Simulation summary

r²SCAN+U+rVV10 gives HgTiCl3 (P-1, triclinic) a m_e* of 12.00 m_0.

DFT (r2SCAN) gives Ta2VPt3 (Pmma, orthorhombic) a modulus of rigidity (G) of 120 GPa, a Young's modulus of 311 GPa, a Poisson ratio (ν) of 0.29, a ρ of 17.7 g/cc, a bulk modulus −V(∂P/∂V) of 246 GPa and a Ranganathan–Ostoja-Starzewski anisotropy index of 0.30.

DFT (r2SCAN) gives SrAu3Ga4 (P4/mmm) a V/N of 20.6 Å³ per atom.

In the lab, NiAs (P63/mmc) shows a density of 7.8 g/cm³ (niccolite, specific gravity). DFT (r2SCAN) predicts that nickeline (nickel monoarsenide) has a modulus of rigidity (G) of 57.6 GPa, a Young's modulus of 153 GPa, a Poisson ratio (ν) of 0.33, a ρ of 7.87 g/cc, a bulk modulus −V(∂P/∂V) of 149 GPa and a Ranganathan–Ostoja-Starzewski anisotropy index of 0.19.

DFT (r2SCAN) gives Ta2VB6 (P6/mmm, hexagonal) a D(E_F) with spin-orbit interaction of 0.33 per eV per atom and a SOC-corrected cohesive energy of 7.02 eV/atom.

DFT (r2SCAN) predicts that CuCrSnS4 (Imma, orthorhombic) has a conduction-band effective mass along c of 0.51 m_0, an electron effective mass m_e* along the b direction of 0.64 m_0 and an electron effective mass along a of 0.73 m_0.

DFT (r2SCAN) gives MgZn2F6 (P4_2/mnm, tetragonal) a mean Bader atomic volume of magnesium of 4.5 Å^3, a mean Bader atomic volume of zinc of 8.6 Å^3 and a mean Bader atomic volume of fluorine of 13.3 Å^3.

hybrid DFT (HSE06) gives Ca2MnS3 (Pnma, orthorhombic) a calculated bandgap energy of 3.04 eV.

hybrid DFT (HSE06) predicts that C14H13NO (Pc, monoclinic) has a calculated bandgap energy of 3.10 eV.

r²SCAN+U gives KPu(PO4)2 (C2/m) a per-atom electron population of the occupied K(3p) states of 6.0, a barycentre of the filled part of the K 3p band referenced to the valence band edge E_v of -10.79 eV, a per-atom electron population of the occupied Pu(6d) states of 1.5, a barycentre of the filled part of the Pu 6d band referenced to the valence band edge E_v of -4.37 eV, a per-atom electron population of the occupied Pu(5f) states of 4.6 and a barycentre of the filled part of the Pu 5f band referenced to the valence band edge E_v of -2.25 eV.

r²SCAN+U+rVV10 gives CdMn2SnCl8 (P2/m, monoclinic) a V_zz(Cd) of 3.33 ×10²¹ V/m², a (V_xx − V_yy)/V_zz at the Cd site of 0.71, a V_zz(Mn) of 1.05 ×10²¹ V/m², a (V_xx − V_yy)/V_zz at the Mn site of 0.78, a magnitude of C_Q(Mn) of 8.39 MHz and a highest NQR transition frequency for Mn of 2.30 MHz.

DFT (r2SCAN) gives Sr2Ni4GeSb3 (P-4m2, tetragonal) a Bader partial charge averaged over Sr sites of 1.38 e, a Bader partial charge averaged over Ni sites of -0.34 e, a Bader partial charge averaged over Ge sites of -0.25 e and a Bader partial charge averaged over Sb sites of -0.38 e.